Simulation summary

Crystal & Space group & Method & Result \\
\hline
W3Ta3B2P2 & Amm2 & LDA & DOS within ~0.4 eV of E$_F$ 0.515 states/eV per atom \\
GeSiO$_4$ & #82 & MACE-MPA-0 (machine-learned potential) & formation energy per atom -2.38 eV/atom \\